{"compound": "SiC", "space_group": "P63mc", "system": "interstitial Cu at the single Shockley stacking fault (4,2) on (0001), 6H polytype, Zhdanov numbers counted towards the Si face, charge +1", "method": "PBEsol on r2SCAN geometries", "remark": "not checked against measurements", "segregation energy at the lowest site near the fault centre, negative if bound, from the lower-energy side of the polar fault [eV]": -0.004}